HSE06 hybrid DFT predicts that the (110) surface plane of MgSc3Fe2 [P4/mmm, no. 123] (film thickness 8.8 Å) has a WF of 3.6 eV.

DFT (PBEsol) gives a thin (101)-oriented layer of TaCu5 (thickness ≈ 10 Å, indexed as {301} in the underlying tetragonal cell, Ag substituted for the outermost Cu) a WF of 4.6 eV.

MGGAC gives a thin (110)-oriented layer of Ca4Al2N (thickness t ≈ 8 Å (ordered-cell indices)) a WF of 2.8 eV.

DFT (PBEsol) predicts that the (110) surface plane of Ir5CuAl4 [P4/mmm, no. 123] (film thickness 6.3 Å) has a WF of 5.1 eV.